First-principles data

At the r²SCAN level, hexagonal BaCaAg<sub>4</sub> (space group No. 191) shows a phonon energy ħω below which 50% of the resistivity ρ(77 K) arises of 6.6 meV.
According to r2SCAN + spin-orbit coupling, electron carriers in triclinic C<sub>4</sub>H<sub>18</sub>Cl<sub>6</sub>Hg<sub>3</sub>N<sub>2</sub>O<sub>2</sub>S<sub>2</sub> (space group No. 2) has a 900 K Seebeck coefficient when doped to 1e+18 carriers per cubic centimeter of -660 μV K⁻¹, a 900 K Seebeck coefficient when doped to 1e+19 carriers per cubic centimeter of -462 μV K⁻¹, a 900 K Seebeck coefficient when doped to 1e+20 carriers per cubic centimeter of -265 μV K⁻¹ and a 900 K Seebeck coefficient when doped to 1e+21 carriers per cubic centimeter of -71 μV K⁻¹.
According to r2SCAN+rVV10 and r2SCAN, monoclinic MgZnSe<sub>2</sub> (space group No. 8) has a longitudinal e<sub>max</sub> of 0.19 C m⁻², a longitudinal d<sub>max</sub> of 3.2 pC/N, a largest shear piezoelectric strain coefficient of 6.1 pC/N, a magnitude of the hydrostatic piezoelectric strain constant of 0.0 pC/N, a piezoelectric voltage constant g<sub>33</sub> maximized over crystal orientation of 44.6 mV m/N and a highest electromechanical coupling constant K² (thickness mode) of 0.5 %.
According to r²SCAN, orthorhombic Al<sub>8</sub>SiO<sub>14</sub> (space group No. 26) has a high-frequency relative permittivity of 2.64, an ε<sub>0</sub> − ε<sub>∞</sub> of 3.64, an index of refraction of 1.62, a birefringence Δn of 0.026, a reflectance R (hν < E<sub>g</sub>) of 0.056 and an electronic dipole polarizability of 21.9 Å³ per formula unit.
At the HSE level, monoclinic Fe<sub>2</sub>PdO<sub>5</sub> (space group No. 15) shows a high-frequency relative permittivity of 7.55, an index of refraction of 2.75, a birefringence Δn of 0.210, a reflectance R (hν < E<sub>g</sub>) of 0.218 and an electronic dipole polarizability of 13.9 Å³ per formula unit.
At the r²SCAN level, NaCl-type ScAs shows a ħΩ_p of 2.6 eV, an RMS Fermi speed of 0.71 ×10⁶ m/s, a ħω_ln of 23 meV, an Allen–Dynes root-mean-square phonon frequency ω<sub>2</sub> of 26 meV, a λ⟨(ħω)²⟩ of 72 meV² and a phonon energy at which the cumulative electron-phonon coupling λ(ω) reaches half its total of 28 meV.
At the r²SCAN level, 4H-SiC (space group No. 186) shows a Fröhlich-model mass m* of valence-band holes of 1.3 m_0 and an electron effective mass in the Fröhlich model of 0.37 m_0.
At the r2SCAN and HSE06 level, monoclinic LiSr<sub>3</sub>IrO<sub>6</sub> (space group No. 15) shows a high-frequency relative permittivity of 4.36, an ε<sub>0</sub> − ε<sub>∞</sub> of 9.38, an index of refraction of 2.09, a birefringence Δn of 0.026, a reflectance R (hν < E<sub>g</sub>) of 0.124 and an electronic dipole polarizability of 18.8 Å³ per formula unit.
According to GGA-PBEsol, B2 MnNi (space group No. 221) has a room-temperature resistivity of 3.2 μΩ-cm.
According to r2SCAN+U, γ-CoV<sub>2</sub>O<sub>6</sub> (space group No. 2) (T/K = 600) has a lattice thermal conductivity along the a axis of 2.7 W/m-K, a lattice thermal conductivity along [010] of 2.7 W/m-K and a κ<sub>L</sub>,c of 2.8 W/m-K.
At the r2SCAN+rVV10 and r2SCAN level, orthorhombic Pb<sub>15</sub>TiO<sub>17</sub> (space group No. 25) shows an elastic stiffness C11 of 86.5 GPa, an elastic stiffness C12 of 74.2 GPa, an elastic stiffness C13 of 22.8 GPa, an elastic stiffness C22 of 88.0 GPa, an elastic stiffness C23 of 24.0 GPa and an elastic stiffness C33 of 29.8 GPa.
According to r2SCAN+U, tetragonal CaFeSn<sub>2</sub>O<sub>6</sub> (space group No. 137) has a root-mean-square displacement of oxygen along the c axis at 298 K of 0.078 angstrom and a square root of the mean-square displacement (MSD) of O along an axis normal to c at 298 K of 0.084 angstrom.
According to r2SCAN+rVV10, CaHI (space group P4/nmm) (at 600 K) has a cutoff frequency for 50% of the phonon heat transport in 100 nm grains of 47 1/cm and a cutoff frequency for 90% of the phonon heat transport in 100 nm grains of 159 1/cm.
At the r²SCAN level, orthorhombic Y<sub>3</sub>O<sub>2</sub>F<sub>5</sub> (space group No. 62) (T/K = 600) shows a median MFP of heat-carrying phonons of 5.6 nm, a median group velocity of heat-carrying phonons of 2.8 km/s and a median τ<sub>ph</sub> (heat carriers) of 1.9 ps.
At the r²SCAN level, Mg2Pt3O8 (space group C2/m) shows a Mg-projected ⟨ω<sub>ph</sub>⟩ of 300 1/cm, a Pt-projected ⟨ω<sub>ph</sub>⟩ of 205 1/cm and an O-projected ⟨ω<sub>ph</sub>⟩ of 501 1/cm.
According to r2SCAN+rVV10, triclinic Pd<sub>2</sub>CrO<sub>6</sub> (space group No. 2) (T/K = 300) has a third-order force as a percentage of the second-order force for classical thermal displacements of 15, a % of heat-carrying phonon scattering from 4ph processes of 9 and a percentage contribution of tunneling to thermal conductivity of 1.